DFT results

At the DFT-HSE06 level, a Ni substitutional on Mg (Ni_Mg) in akimotoite (MgSiO3) (R-3, rhombohedral) shows a (2+/+) CTL above the VBM of 0.42 eV, a (2+/+) CTL below the CBM of 7.72 eV, a (+/0) CTL above the VBM of 0.85 eV, a donor ionization energy (+/0) of 7.28 eV, an acceptor ionization energy (0/-) of 5.86 eV and a (0/-) CTL below the CBM of 2.27 eV. According to r2SCAN with HSE06 band edges, a La substitutional on Sr (La_Sr) in WSr3O6 (P2_1/c, monoclinic) (2a site (0, 0, 0), most favorable growth conditions for the defect) (remark: further charges may be stable) has a ΔEf(q = +1) with the Fermi energy at the VBM of -3.30 eV and a ΔEf(q = 0) with the Fermi energy at the VBM of 0.20 eV. According to r2SCAN+rVV10, LiInBr4 (C2/m) has a theoretical direct gap Eg^dir of 2.70 eV. At the DFT-r2SCAN level, the quaternary Heusler GaCoFeCr(111) surface (Fe termination above Cr) shows a vacuum work function of 4.23 eV.